Simulation summary

Crystal, Symmetry, Case, Theory, Remark, Result
calcium iron oxide (Ca₄FeO₅), I4/m, -, r2SCAN, "doubtful: the run may have ended in a false, metastable or unconverged electronic or spin state", N(E) within ~0.2 eV of E_F 0.359 states/eV per atom; DOS spin polarization near E_F -100 %
francium thorium iodide (Fr₂ThI₆), P-3m1, -, HSE06, -, calculated energy band gap 4.10 eV
intermetallic Ti₂WAl, P4/mmm, "neutral tungsten on the titanium site (WTi), 32-atom cell", MS-PBEl, -, N(E) within ~0.4 eV of E_F 0.618 states/eV per atom
Fe3PtPdNi3, P4mm, "Cu substituting for Pd, 1 in 4", PET-OMat-S (machine-learned potential), -, substitution energy E_sub 0.32 eV